Computed values

Task: estimate the r2SCAN+rVV10 result for an isolated slab with 8 metal-atom layers built from bulk P42/nmc Hf0.5Zr0.5O2 in the (112) orientation (indices in the a, b, c = 3.6, 3.6, 5.2 Å setting, Hf/Zr alternating plane by plane, after adsorption of 5 H2O per side per 37 Å² cell) (remark: this method missed its lab check; it may have no barrier to the lower form; only metastable).
Answer: surface energy (mean of both faces, relative to the crystal and free H2O at 0 K) -0.87 J m-2